First-principles data

| formula | symmetry | method | result |
|---|---|---|---|
| PbCdTe2 | R-3m | MACE-MPA-0 (machine-learned potential) | Voigt–Reuss–Hill shear modulus 16.04 GPa; VRH Young's modulus 42.70 GPa; elastic tensor component C11 62.20 GPa; elastic tensor component C12 34.01 GPa; elastic tensor component C13 30.86 GPa; elastic tensor component C33 62.30 GPa |
| Ga₃InAl₂N₆ | P31m | PET-MAD-S 1.6 (machine-learned potential) | Voigt–Reuss–Hill shear modulus 106.4 GPa; VRH Young's modulus 268.2 GPa; elastic tensor component C11 342.8 GPa; elastic tensor component C12 124.7 GPa; elastic tensor component C13 96.55 GPa; elastic tensor component C33 355.2 GPa |
| ordered Sn₀.₅Si₀.₅O₂ | C2 | SevenNet-0 (machine-learned potential) | Voigt–Reuss–Hill shear modulus 17.02 GPa; VRH Young's modulus 42.25 GPa; isotropic Poisson ratio (VRH) 0.241; polycrystalline longitudinal elastic wave velocity v_l 3.972 km/s; transverse elastic wave velocity in the polycrystal 2.319 km/s; θ_D from the mean sound velocity 289.9 K |
| cubic perovskite HgCsF₃ | Pm-3m | PET-MAD-S 1.6 (machine-learned potential) | Voigt–Reuss–Hill shear modulus 17.78 GPa; VRH Young's modulus 48.38 GPa; elastic tensor component C11 89.85 GPa; elastic tensor component C12 41.65 GPa; elastic tensor component C44 14.48 GPa |
| Ni4FeRu3 | R-3m | SevenNet-l3i5 (machine-learned potential) | Voigt–Reuss–Hill shear modulus 73.34 GPa; VRH Young's modulus 198.7 GPa; elastic tensor component C11 352.4 GPa; elastic tensor component C12 180.8 GPa; elastic tensor component C13 142.7 GPa; elastic tensor component C33 418.5 GPa |
| Ni4SiGeO8 | F-43m | PET-OMat-S (machine-learned potential) | Voigt–Reuss–Hill shear modulus 89.43 GPa; VRH Young's modulus 230.6 GPa; highest Γ-point phonon frequency of the simulation cell 772.5 cm⁻¹; Ni₂GeO₄–Ni₂SiO₄ mixing energy (Fd-3m endmembers as reference) 3.061 meV per atom; isotropic Poisson ratio (VRH) 0.289; polycrystalline longitudinal elastic wave velocity v_l 7.375 km/s |
| Bi4SnGe3O14 | R-3m | SevenNet-l3i5+D3(BJ) (machine-learned potential) | Voigt–Reuss–Hill shear modulus 71.54 GPa; VRH Young's modulus 190.0 GPa; highest Γ-point phonon frequency of the simulation cell 689.1 cm⁻¹; isotropic Poisson ratio (VRH) 0.328; polycrystalline longitudinal elastic wave velocity v_l 5.767 km/s; transverse elastic wave velocity in the polycrystal 2.919 km/s |
| ScAuGe | F-43m | PET-OMat-S (machine-learned potential) | Voigt–Reuss–Hill shear modulus 35.73 GPa; VRH Young's modulus 96.00 GPa; elastic tensor component C11 127.9 GPa; elastic tensor component C12 89.49 GPa; elastic tensor component C44 54.11 GPa; isotropic Poisson ratio (VRH) 0.344 |
| ordered SnCd₀.₅Zn₀.₅O₂ | P4/mmm | MACE-MPA-0 (machine-learned potential) | Voigt–Reuss–Hill shear modulus 18.87 GPa; VRH Young's modulus 53.35 GPa; elastic tensor component C11 133.3 GPa; elastic tensor component C12 84.05 GPa; elastic tensor component C13 89.05 GPa; elastic tensor component C33 133.4 GPa |
| ordered Cd₀.₇₅Hg₀.₂₅Te | P-43m | PBEsol | Voigt–Reuss–Hill shear modulus 13.86 GPa; VRH Young's modulus 37.42 GPa; CdTe–HgTe mixing energy (F-43m endmembers as reference) 3.370 meV per atom; isotropic Poisson ratio (VRH) 0.350; polycrystalline longitudinal elastic wave velocity v_l 3.076 km/s; transverse elastic wave velocity in the polycrystal 1.478 km/s |
| SnGe₂Si₉ | P31m | GFN1-xTB (tight binding) | Voigt–Reuss–Hill shear modulus 40.41 GPa; VRH Young's modulus 104.2 GPa; highest Γ-point phonon frequency of the simulation cell 453.9 cm⁻¹; SnSi₃–GeSi₃ mixing energy (P3m1 endmembers as reference) -57.91 meV per atom; isotropic Poisson ratio (VRH) 0.289; empirically estimated Vickers hardness 6.103 GPa |
| MoZr₂HfB₈ | Pmmm | SevenNet-0 (machine-learned potential) | Voigt–Reuss–Hill shear modulus 105.2 GPa; VRH Young's modulus 278.2 GPa; isotropic Poisson ratio (VRH) 0.322 |
| SnPb₄S₅ | C2/m | MACE-MPA-0 (machine-learned potential) | Voigt–Reuss–Hill shear modulus 24.22 GPa; VRH Young's modulus 62.63 GPa; highest Γ-point phonon frequency of the simulation cell 215.5 cm⁻¹ |
| ordered Sn₀.₅Si₀.₂₅Ge₀.₂₅O₂ | C2 | SevenNet-0 (machine-learned potential) | Voigt–Reuss–Hill shear modulus 15.10 GPa; VRH Young's modulus 30.62 GPa; highest Γ-point phonon frequency of the simulation cell 963.2 cm⁻¹ |
| ordered CdSe₀.₅S₀.₂₅Te₀.₂₅ | Pmm2 | PBE | Voigt–Reuss–Hill shear modulus 14.99 GPa; VRH Young's modulus 40.37 GPa; highest Γ-point phonon frequency of the simulation cell 248.0 cm⁻¹; Cd₄S₃Te–Cd₄Se₃Te mixing energy (Pmm2 endmembers as reference) 0.322 meV per atom; isotropic Poisson ratio (VRH) 0.347; polycrystalline longitudinal elastic wave velocity v_l 3.486 km/s |
| ordered BaZr₀.₅Ti₀.₅O₃ | P4/mmm | r2SCAN | Voigt–Reuss–Hill shear modulus 109.2 GPa; VRH Young's modulus 270.6 GPa; elastic tensor component C11 321.4 GPa; elastic tensor component C12 102.3 GPa; elastic tensor component C13 97.37 GPa; elastic tensor component C33 316.8 GPa |
| Ca₃NAs | Pm-3m | PET-OMat-S+D3(BJ) (machine-learned potential) | Voigt–Reuss–Hill shear modulus 57.06 GPa; VRH Young's modulus 133.3 GPa; elastic tensor component C11 156.7 GPa; elastic tensor component C12 22.11 GPa; elastic tensor component C44 51.09 GPa |
| ordered Ga₀.₅Al₀.₅As₀.₂₅P₀.₇₅ | Fmm2 | SevenNet-l3i5 (machine-learned potential) | Voigt–Reuss–Hill shear modulus 37.66 GPa; VRH Young's modulus 97.07 GPa; GaAlAs₂–GaAlP₂ mixing energy (P-4m2 endmembers as reference) -0.483 meV per atom; isotropic Poisson ratio (VRH) 0.289; empirically estimated Vickers hardness 5.687 GPa; polycrystalline longitudinal elastic wave velocity v_l 6.020 km/s |
| TiNi₂Zn₂SiO₈ | Imm2 | CHGNet 0.3.0 (machine-learned potential) | Voigt–Reuss–Hill shear modulus 46.67 GPa; VRH Young's modulus 126.5 GPa; highest Γ-point phonon frequency of the simulation cell 716.5 cm⁻¹; Ni₄TiSiO₈–Zn₄TiSiO₈ mixing energy (F-43m endmembers as reference) -10.12 meV per atom; isotropic Poisson ratio (VRH) 0.356; polycrystalline longitudinal elastic wave velocity v_l 6.364 km/s |
| Ta2W3Ge2Si8 | Fmm2 | SevenNet-l3i5 (machine-learned potential) | Voigt–Reuss–Hill shear modulus 93.18 GPa; VRH Young's modulus 243.1 GPa; isotropic Poisson ratio (VRH) 0.304 |
| ordered Mg₂.₅Zn₂.₅Ag | Pm | PET-OMAD-S (machine-learned potential) | Voigt–Reuss–Hill shear modulus 24.86 GPa; VRH Young's modulus 65.00 GPa |
| AlInSO₂ | P1 | MACE-MPA-0 (machine-learned potential) | Voigt–Reuss–Hill shear modulus 35.07 GPa; VRH Young's modulus 89.01 GPa; highest Γ-point phonon frequency of the simulation cell 730.5 cm⁻¹; isotropic Poisson ratio (VRH) 0.269; polycrystalline longitudinal elastic wave velocity v_l 5.199 km/s; transverse elastic wave velocity in the polycrystal 2.922 km/s |
| ordered Mg₀.₅Zn₀.₅O | P4/mmm | rigid-ion Morse (force field) | Voigt–Reuss–Hill shear modulus 106.4 GPa; VRH Young's modulus 266.1 GPa; MgO–ZnO mixing energy (Fm-3m endmembers as reference) 3.407 meV per atom; isotropic Poisson ratio (VRH) 0.251; polycrystalline longitudinal elastic wave velocity v_l 7.669 km/s; transverse elastic wave velocity in the polycrystal 4.423 km/s |
| W2MoSi6 | C222 | PET-OMat-S (machine-learned potential) | Voigt–Reuss–Hill shear modulus 128.1 GPa; VRH Young's modulus 318.7 GPa; isotropic Poisson ratio (VRH) 0.244; polycrystalline longitudinal elastic wave velocity v_l 6.639 km/s; transverse elastic wave velocity in the polycrystal 3.863 km/s; θ_D from the mean sound velocity 534.7 K |
| AlSc₃In₂N₆ | Cm | SevenNet-l3i5 (machine-learned potential) | Voigt–Reuss–Hill shear modulus 38.47 GPa; VRH Young's modulus 104.5 GPa; highest Γ-point phonon frequency of the simulation cell 672.3 cm⁻¹ |
| Ag₃CuO₂ | R-3m | PBE | Voigt–Reuss–Hill shear modulus 2.90 GPa; VRH Young's modulus 8.59 GPa; highest Γ-point phonon frequency of the simulation cell 616.7 cm⁻¹; Cu₂O–Ag₂O mixing energy (Pn-3m endmembers as reference) -19.70 meV per atom; isotropic Poisson ratio (VRH) 0.481 |
| Cd₆S₅Se | Cm | MACE-MPA-0 (machine-learned potential) | Voigt–Reuss–Hill shear modulus 14.67 GPa; VRH Young's modulus 40.01 GPa; isotropic Poisson ratio (VRH) 0.363 |
| ordered Cs₀.₅Rb₀.₅Br | P4/mmm | PBE | Voigt–Reuss–Hill shear modulus 6.47 GPa; VRH Young's modulus 16.64 GPa; elastic tensor component C11 29.34 GPa; elastic tensor component C12 4.58 GPa; elastic tensor component C13 4.84 GPa; elastic tensor component C33 29.78 GPa |
| Cu3Al4 | C2/m | PET-MAD-S 1.6 (machine-learned potential) | Voigt–Reuss–Hill shear modulus 37.93 GPa; VRH Young's modulus 101.6 GPa |
| ordered Al₀.₅In₀.₅N | P-4m2 | vdW-DF-C09 | Voigt–Reuss–Hill shear modulus 69.61 GPa; VRH Young's modulus 181.9 GPa; isotropic Poisson ratio (VRH) 0.307; polycrystalline longitudinal elastic wave velocity v_l 6.785 km/s; transverse elastic wave velocity in the polycrystal 3.582 km/s; θ_D from the mean sound velocity 507.1 K |
| Ga₄N₃Cl₃ | Cm | MACE-MPA-0+D3(BJ) (machine-learned potential) | Voigt–Reuss–Hill shear modulus 17.16 GPa; VRH Young's modulus 44.32 GPa; isotropic Poisson ratio (VRH) 0.291 |
| WTiCN | P3m1 | MACE-MPA-0 (machine-learned potential) | Voigt–Reuss–Hill shear modulus 75.71 GPa; VRH Young's modulus 209.2 GPa; elastic tensor component C11 502.7 GPa; elastic tensor component C12 199.6 GPa; elastic tensor component C13 179.7 GPa; elastic tensor component C33 524.9 GPa |